With rSCAN, we obtain for trigonal InAg (11-20) [P3m1] (7.8 Å thin film) (remark: doubtful: it includes the strain energy of another functional's geometry) a surface formation energy of 0.46 J/m2. Calculations on δ-molybdenum mononitride [P6_3mc] with DFT-LDA yield a density of states N(E) averaged over approximately EF ± 0.4 eV of 0.401 states/eV per atom.